DFT results

1. Hf3 Pt1 Se8 (space group P3̄m1), neutral Pt vacancy (V_Pt), 48-atom cell, from the pure elements: r2SCAN+D3(BJ)+SOC (remark: doubtful: it includes the strain energy of another functional's geometry) defect formation enthalpy ΔHf 4.19 eV
2. I1 Sb1 Te1 (space group C2/m), neutral Te on the Sb site (Te_Sb), 36-atom cell, from the pure elements: DFT-LDA (remark: doubtful: it includes the strain energy of another functional's geometry) defect formation enthalpy ΔHf 0.92 eV
3. Hf3 S6 Se2 Zr1 (space group P3m1), neutral Hf vacancy (V_Hf) (site 2 of 3), 48-atom cell, from the pure elements: r2SCAN+rVV10 (remark: doubtful: it includes the strain energy of another functional's geometry) defect formation enthalpy ΔHf 7.95 eV
4. Co4 In1 S8 (space group F4̄3m), neutral In on the S site (In_S) (4-fold site), 26-atom cell, from the pure elements: HSE (remark: doubtful: it includes the strain energy of another functional's geometry) defect formation enthalpy ΔHf 1.75 eV
5. Mg1 Sc2 Sn1 (space group P4/mmm), neutral B in an interstitial position (Bᵢ), 32-atom cell, from the pure elements: MS-B86bl (remark: doubtful: it includes the strain energy of another functional's geometry) defect formation enthalpy ΔHf 1.05 eV
6. Al5 Ga2 Sb7 (space group R3m), neutral Sb vacancy (V_Sb) (site 7 of 7), 42-atom cell, from the pure elements: PET-MAD-S 1.6+D3(BJ) (machine-learned potential) defect formation enthalpy ΔHf 3.78 eV
7. In4GaN5 (space group R3m), neutral N vacancy (site 1 of 5), 30-atom cell, from the pure elements: GGA-PBEsol defect formation enthalpy ΔHf 1.41 eV
8. Cu2 Ga9 Sc3 (space group Immm), neutral Cu vacancy (V_Cu), 42-atom cell, from the pure elements: DFT-LDA (remark: doubtful: it includes the strain energy of another functional's geometry) defect formation enthalpy ΔHf 0.65 eV